Formula & System & Functional & Result \\
\hline
clean Si(111)-2×2 with adatoms & reaction SiH3Cl(g) → SiH2Cl* + H* (dissociative adsorption; SiH2Cl goes to the Si rest atom and H to the Si adatom) at an adatom and the nearest rest atom (bare Si and bare Si), 1.54 nm² cell & r2SCAN+rVV10 & change in the cell's outward dipole (at the transition state, from the surface before the step) -0.33 e Å; Hirshfeld charge of the reacting H atom (at the transition state) -0.12 e; change in the cell's outward dipole (with the products adsorbed, from the surface before the step) 0.02 e Å \\
bare ruthenium(0001) & reaction RuCp2 → C10H9Ru* + H* (by C-H scission; RuCp2 = bis(cyclopentadienyl)ruthenium) at a full inhibitor layer of acetylacetone (enol) (bound by Hacac → C5H7O2* + ½ H2; 2.5 per nm²), less one molecule per cell,, 1.57 nm² cell & r2SCAN+rVV10 & reacting C-H distance at the transition state 1.58 Å; reacting H-Ru distance at the transition state 1.65 Å; reacting C-Ru distance at the transition state 2.10 Å \\